Simulation summary

* cubic SrTiO3 (Pm-3m) with a 12.5% Ce fraction on the Ti sublattice (2.1×10²¹ cm⁻³), neutral dopants arranged periodically, fixed undoped r2SCAN cell, without spin-orbit interaction: r²SCAN (remark: not checked against measurements; forms that distort the whole host were lower) ΔE on doping of the lowest split VBM level -0.191 eV, weight of the lowest split VBM level in the spectral function 8 %, change in energy with doping of the next-to-lowest level arising from valence band edge splitting -0.087 eV, spectral weight w of the second-lowest-lying state split from the VB edge 90 %
* reaction cyclo[CCCCHCHCH]* → CCHCHCHCC* on Si/Ti-terminated C54-TiSi2(131) (axes a < b < c): RPBE//rev-vdW-DF2 energy barrier for the surface reaction from the adsorbed initial state 1.43 eV
* TiAl3 in I4/mmm, D022 structure, in shear on (001) along [110], other stresses relaxed: r²SCAN (remark: this method missed its lab check; in r2SCAN an instability sets in before the peak) theoretical shear strength at the first true-stress peak 16.9 GPa, theoretical shear strength normalised by the shear modulus 0.161
* titanium-doped tetragonal-phase Hf0.75Zr0.25O2 (P42/nmc), doping level 6.25% of cation sites, fully relaxed, single Hf23Zr7Ti2O64 SQS: HSE06 on r²SCAN+rVV10 geometries (remark: not checked against measurements) calculated energy gap (counting any defect levels) 5.20 eV
* ScAl in Pm-3m, No. 221, Ir diffusing by the vacancy mechanism, substitutional on the Sc site, paired with V_Sc: optB86b-vdW on r²SCAN geometries (remark: not checked against measurements; a lower resting form in this method isn't counted; activation energies built on it missed their lab check) E_m (3D) 1.21 eV, highest saddle-point energy for solute jumps, relative to the most stable solute–vacancy pair 1.21 eV
* monoclinic HfO2 in P21/c, W on Hf's site next to a vacancy of O, charge -1, spin 3/2, on the O site with 3 Hf at a mean 2.08 Å, about C1 symmetry, nucleus: Hf with 7 O at 2.07 to 2.27 Å, 3.51 Å from the atom with the most spin: DD-PBE0 on HSE06 geometries net spin within the atom's Voronoi cell 0.012 electrons
* Mo in Im-3m, No. 229, random distribution of I on the Mo sublattice, defect-to-lattice-site ratio 6.0:100, frozen ions, orientationally averaged: PBEsol + Kubo-Greenwood ρ_res 48.1 μΩ-cm, ratio of residual resistivity ρ_0 to defect content 8.0 μΩ cm per % of sites
* abstraction reaction Al(C2H5)3 + O → Al(CH3CH)(C2H5)2 + OH in the gas phase: transition-state theory with Eckart tunneling on ωB97M-V//ωB97X-D3(BJ) (remark: in ωB97M-V at 300 °C it's limited by collisions, so only an upper bound; overstated, as the saddle lies below the reactants; the pair may be trapped as a complex) log10 of the reaction efficiency k/k_coll at 100 °C in the high-pressure limit 0.0, log10 of the reaction efficiency k/k_coll at 200 °C in the high-pressure limit 0.0, log10 of the reaction efficiency k/k_coll at 300 °C in the high-pressure limit 0.0, log10 of the reaction efficiency k/k_coll at 400 °C in the high-pressure limit 0.0
* gas-phase dissociative electron attachment e⁻ + MoCl2(PMe3) → MoCl(PMe3) + Cl⁻: CCSD(T)//ωB97X-D3(BJ) (remark: not checked against measurements) thermochemical threshold at 0 K 0.48 eV
* gas-phase proton-transfer reaction Sn(CH3O)2Cl2 + CH3OH → Sn(CH3O)3Cl + HCl: ωB97X-D3(BJ) length of the newly formed Sn–O bond in the first product 1.93 Å, Sn-O Mayer BO (bond formed, product 1) 0.95, Hirshfeld charge of Sn in the first product 0.75 e, distance between the newly bonded H and Cl atoms in the second product 1.28 Å, H-Cl Mayer BO (bond formed, product 2) 0.99
* Al2O3(0001) (α phase, clean surface), C atom (in C6H18N3Zr; bonded to 3 H and N; C-N 1.47 Å; one of 5 alike) of reacted ZrCp(NMe2)3 (split into C6H18N3Zr (on Al and O) and C5H5 (on Al)), adsorbed at an areal density of 0.73/nm²: r²SCAN ΔSCF on r²SCAN+rVV10 geometries (remark: not checked against measurements; other products may be lower) C 1s XPS peak shift on the binding-energy scale, referenced to the C site bonded to 3 H and N in the gas-phase ZrCp(NMe2)3 precursor 0.06 eV
* 4H-SiC, C_Si–Mg_Si, most favourable atomic arrangement for each defect charge: HSE06 (remark: the spin is unsure; its two charges lie on unlike sites or axes; not checked against measurements) (0/-1) charge transition level above the VBM at -1.5% hydrostatic volume change 0.679 eV, (0/-1) charge transition level above the VBM at +1.5% hydrostatic volume change 0.906 eV, defect level E(0/-1) − E_v, (001) biaxial strain of -2% 0.414 eV, defect level E(0/-1) − E_v, (001) biaxial strain of +2% 1.067 eV, ε(0/-1) − E_VBM for the lowest-energy orientation under [100] uniaxial stress at -1% strain 0.744 eV, ε(0/-1) − E_VBM for the lowest-energy orientation under [100] uniaxial stress at +1% strain 0.867 eV